Simulation summary

| Crystal | Space group | Method | Remark | net magnetic moment μ [μB/atom] |
|---|---|---|---|---|
| BaNi2SiO6 | P21/m | r²SCAN+U | the magnetic order is undecided | 0.00 |
| TiMnRu2Si2 | P-3m1, trigonal | GGA-PBEsol | - | 0.00 |
| BeGa2Te2 | P3m1, trigonal | r²SCAN+rVV10 | - | 0.00 |
| Bi2O3 | P6_4, hexagonal | r²SCAN | - | 0.00 |